* ScAu2Si (space group Cmcm), (001) surface, 13.9 Å film: r2SCAN surface energy 1.44 J/m2
* CoIn8 (space group P-62m, no. 189), (10-10) surface, 13.5 Å film: PBEsol work function 4.13 eV
* In2CoNiSb2, (11-20) film, about 9 Å thick ({110} on the underlying cubic axes): HSE06 work function 4.57 eV
* Hf2Fe3Sn (space group P6_3/mmc, no. 194), neutral Sn vacancy defect (Vac_Sn), 36-atom cell, from the pure elements: MS-PBEl (remark: doubtful: it includes the strain energy of another functional's geometry) formation energy 3.51 eV